Computed values

[DFT-r2SCAN] α-aluminium oxide [R-3c, #167], Si_{Al} center, defect charge of +1 (remark: such values missed their lab check, which had only other elements): defect-induced change in the 2p binding energy of one aluminum atom 2.6 Å from the center of the defect (initial-state model, relative to the perfect crystal) = 0.51 eV, initial-state Al 2p core-level binding-energy shift relative to the perfect crystal, averaged over 3 atoms 2.8 Å from the defect center = 0.44 eV, initial-state Al 2p core-level binding-energy shift relative to the perfect crystal, averaged over 2 atoms 3.2 Å from the defect center = 0.44 eV